{"compound": "W5Si3", "space_group": "I4/mcm", "system": "W5Si3-type structure, in shear on (110) along [1-11], other stresses relaxed", "method": "RPBE", "true shear stress (at 1.4% shear strain) [GPa]": 1.79, "true shear stress (at 3.5% shear strain) [GPa]": 4.44, "true shear stress (at 7% shear strain) [GPa]": 8.58, "true shear stress (at 10.5% shear strain) [GPa]": 12.0, "true shear stress (at 14% shear strain) [GPa]": 14.4, "true shear stress (at 17.5% shear strain) [GPa]": 15.7}
{"compound": "carbon", "space_group": "P6_3/mmc", "system": "graphitic structure, in shear on (10-10) along [-12-10], other stresses relaxed", "method": "optB88-vdW", "remark": "past the first instability in r2SCAN+rVV10", "true shear stress (at 1.4% shear strain) [GPa]": 6.04, "true shear stress (at 3.5% shear strain) [GPa]": 15.0, "true shear stress (at 7% shear strain) [GPa]": 29.9, "true shear stress (at 10.5% shear strain) [GPa]": 44.3, "true shear stress (at 14% shear strain) [GPa]": 58.1, "true shear stress (at 17.5% shear strain) [GPa]": 70.9}
{"compound": "yttrium oxide", "space_group": "Ia-3", "system": "bixbyite-type structure, in shear on (011) along [100], other stresses relaxed", "method": "DFT-r2SCAN", "true shear stress (at 21% shear strain) [GPa]": 13.7, "true shear stress (at 22.8% shear strain) [GPa]": 14.1, "true shear stress (at 24.5% shear strain) [GPa]": 13.9}
{"compound": "copper(I) iodide", "space_group": "F-43m", "system": "in shear on (111) along [11-2], other stresses relaxed", "method": "DFT-PBEsol", "true shear stress (at 21% shear strain) [GPa]": 1.81, "true shear stress (at 24.5% shear strain) [GPa]": 1.97, "true shear stress (at 28% shear strain) [GPa]": 2.08, "true shear stress (at 31.5% shear strain) [GPa]": 2.18, "true shear stress (at 35% shear strain) [GPa]": 2.25, "true shear stress (at 38.5% shear strain) [GPa]": 2.31}
{"compound": "gallium arsenide", "space_group": "F-43m", "system": "in shear on (111) along [1-10], other stresses relaxed", "method": "RPBE", "true shear stress (at 1.4% shear strain) [GPa]": 0.46, "true shear stress (at 3.5% shear strain) [GPa]": 1.14, "true shear stress (at 7% shear strain) [GPa]": 2.24, "true shear stress (at 10.5% shear strain) [GPa]": 3.24, "true shear stress (at 14% shear strain) [GPa]": 4.13, "true shear stress (at 17.5% shear strain) [GPa]": 4.86}
{"compound": "zirconium nitride", "space_group": "Fm-3m", "system": "in shear on (110) along [001], other stresses relaxed", "method": "DFT-PBEsol", "remark": "past the first instability in r2SCAN", "true shear stress (at 35% shear strain) [GPa]": 46.9, "true shear stress (at 38.5% shear strain) [GPa]": 49.4, "true shear stress (at 40.9% shear strain) [GPa]": 50.2, "true shear stress (at 42% shear strain) [GPa]": 49.9, "true shear stress (at 42.9% shear strain) [GPa]": 49.7, "true shear stress (at 43.8% shear strain) [GPa]": 47.4}
{"compound": "scandium trialuminide", "space_group": "Pm-3m", "system": "L12 structure, in shear on (001) along [110], other stresses relaxed", "method": "DFT-PBEsol", "true shear stress (at 21% shear strain) [GPa]": 11.1}
{"compound": "CdTe", "space_group": "F-43m", "system": "in shear on (111) along [-1-12], other stresses relaxed", "method": "DFT-r2SCAN", "true shear stress (at 1.4% shear strain) [GPa]": 0.15, "true shear stress (at 3.5% shear strain) [GPa]": 0.39, "true shear stress (at 7% shear strain) [GPa]": 0.82, "true shear stress (at 10.5% shear strain) [GPa]": 1.29, "true shear stress (at 14% shear strain) [GPa]": 1.79, "true shear stress (at 17.5% shear strain) [GPa]": 2.30}
{"compound": "tin dioxide", "space_group": "P4_2/mnm", "system": "rutile-type structure, in shear on (010) along [001], other stresses relaxed", "method": "RPBE", "true shear stress (at 42% shear strain) [GPa]": 17.4, "true shear stress (at 45.5% shear strain) [GPa]": 13.9}
{"compound": "barium fluoride", "space_group": "Fm-3m", "system": "fluorite-type structure, in shear on (001) along [100], other stresses relaxed", "method": "RPBE", "true shear stress (at 21% shear strain) [GPa]": 3.81, "true shear stress (at 24.5% shear strain) [GPa]": 4.29, "true shear stress (at 28% shear strain) [GPa]": 4.66}